Computed values

[r2SCAN] LaNiPd2Ga4 [R-3m]: product of resistivity and electron mean free path along the least favourable axis = 32.0 ×10⁻¹⁶ Ω m²
[r2SCAN] PbMg3(CO3)4 [R32]: occupation n_2p per O atom = 4.9, barycentre of the filled part of the O 2p band referenced to the valence band edge Ev = -3.63 eV
[r2SCAN] LaBi2O4Se [P4/mmm]: ε2 at 3 eV excluding the intraband (Drude) term = 1.3, ε2 at 5 eV excluding the intraband (Drude) term = 9.1
[r2SCAN] TaNbRu2Sb2 [Pm]: occupation n_5s per Sb atom = 1.4, barycentre of the filled part of the Sb 5s band referenced to the valence band edge Ev = -10.14 eV, occupation n_5p per Sb atom = 3.4, barycentre of the filled part of the Sb 5p band referenced to the valence band edge Ev = -3.62 eV
[r2SCAN] CrRh4Ga3 [R-3m]: total magnetic moment per atom = 0.00 μB per atom
[HSE06] Co2NiPd6 [C2/m]: theoretical Eg = 0.00 eV
[r2SCAN] Ca2AuGa12 [P4/mmm]: ε2 at 0.5 eV excluding the intraband (Drude) term = 60, ε2 at 0.75 eV excluding the intraband (Drude) term = 41, ε2 at 1 eV excluding the intraband (Drude) term = 35, ε2 at 1.25 eV excluding the intraband (Drude) term = 32, ε2 at 1.5 eV excluding the intraband (Drude) term = 31, ε2 at 2 eV excluding the intraband (Drude) term = 29
[r²SCAN+rVV10] Y6AsTe5 [C2/m]: E_f = -1.64 eV atom⁻¹
[r²SCAN+rVV10] NdPmBr3 [C2/m]: energy separation between the two highest valence bands = 0.24 eV
[HSE06] C16H17CuNO4S [P-1]: theoretical direct band gap = 3.02 eV
[r²SCAN+U] TlNiCl3 [P6_3/mmc]: energy offset ΔE to the next same-spin valence band = 0.00 eV
[r2SCAN] Mg3Cd(CO3)4 [R32]: E_f = -2.03 eV atom⁻¹